Computed values

Calculations on InOsO4 in P21/c, No. 14 with r²SCAN yield a mean distance from the Os site to its 6 nearest neighbours of 1.968 Å.